## NiAs-type CrTe (P63/mmc), (10-10) surface, 10.5 Å film
DFT-PBEsol results
magnetization M: 1.79 μ_B/atom

## ferrite (Fe)
DFT-PBE results
magnetization M: 2.17 μ_B/atom
measured: saturation moment per atom = 2.22 μB (from saturation magnetisation)

## (11-20)-oriented Fe2AsI surface (P-6m2), slab thickness = 5.6 Å
DFT-PBEsol results
magnetization M: 1.35 μ_B/atom

## O3-type NaCrS2 (R-3m), (11-20) surface, 5.3 Å film
DFT-r2SCAN results
magnetization M: 0.58 μ_B/atom

## NbTiO4 (P4/mmm)
DFT-PBE results
magnetization M: 0.05 μ_B/atom

## Sn6Mn6Mg (P6/mmm)
WC results
magnetization M: 1.19 μ_B/atom

## (001)-oriented Fe3Mn2 surface (Fmmm), slab thickness = 9.9 Å
RPBE results
magnetization M: 1.75 μ_B/atom

## Ti4NiCoRh2 (P4/mmm)
DFT (LDA) results
magnetization M: 0.09 μ_B/atom